Simulation summary

Task: estimate the DFT-r2SCAN result for tetragonal Ti4Co5Al (space group P4/mmm).
Answer: reflectance at a wavelength of 450 nm 53 %, reflectance at a wavelength of 550 nm 50 %, reflectance at a wavelength of 633 nm 49 % and reflectance at a wavelength of 650 nm 49 %